DFT results

r²SCAN gives Al migration along the Ti-terminated Ir(111)/TiN(111) coincidence interface (lattices matched 16:13 by surface cells, in-plane rotation 13.9°, TiN lattice strained to fit by 0.8% and 0.8%) (remark: this method missed its lab check; an idealized interface) a relative energy of substitutional Al, referenced to the most stable Al state there of 0.00 eV.